Simulation summary

crystal & space group & system & theory & result \\
\hline
CsPbBr3 & R-3c & +3% biaxial strain in the (0001) plane, other dimensions held & DFT (LDA) & strain energy per atom 12.65 meV per atom; average in-plane stress (tensile positive) 1.693 GPa \\
Ge2 In1 O7 Y1 & C2 & under biaxial strain of -1% in the (001) plane & DFT-PBEsol & strain energy per atom 1.469 meV per atom; average in-plane stress (tensile positive) -1.767 GPa \\
MgZnTe2 & P-4m2 & +2.4% uniaxial strain along [001], other dimensions held & DFT-PBEsol & strain energy per atom 3.050 meV per atom; axial stress under uniaxial loading (tensile positive) 1.386 GPa \\
AgHSe & Aem2 & +2% biaxial strain in the (100) plane & rVV10 & strain energy per atom 1.039 meV per atom; average in-plane stress (tensile positive) 0.379 GPa \\
3R-WS2 & R3m & -0.5% uniaxial strain along [11-20] & r2SCAN+rVV10 & strain energy per atom 0.354 meV per atom; axial stress under uniaxial loading (tensile positive) -1.220 GPa \\
B2 Fe1 Mn3 & Fmm2 & under biaxial strain of +2% in the (001) plane & PET-OMat-S (machine-learned potential) & strain energy per atom 7.825 meV per atom; average in-plane stress (tensile positive) 6.998 GPa \\
α-cristobalite GeO2 & - & under biaxial strain of +1% in the (110) plane & r2SCAN+D3(BJ)-ATM & strain energy per atom 0.399 meV per atom; average in-plane stress (tensile positive) 0.446 GPa \\
6H-SiC & P63mc & +1% biaxial strain in the (10-10) plane & DFT-PBEsol & strain energy per atom 3.472 meV per atom; average in-plane stress (tensile positive) 5.300 GPa \\